First-principles data

According to HISS, LaYPo2 (P4/mmm) (remark: doubtful: the cell and its end members may not have kept one structure) has an E_mix (ref. LaPo and YPo, both Fm-3m) of 29.93 meV atom⁻¹.